Computed values

1. IGZO (P2/m), N–vacancy defect pair (NO–VIn), ordered cation arrangement, most stable geometry at each charge q: HSE (remark: the supercell may bias an open shell's anisotropy; not checked against measurements) gradient of formation energy against tensile biaxial strain, (001) plane, charge +1, p-type limit (E$_{F}$ at VBM) 120 meV/%, slope of defect formation energy vs. tensile strain, uniaxial stress along [100], charge +1, Fermi level at the valence band edge -29 meV/%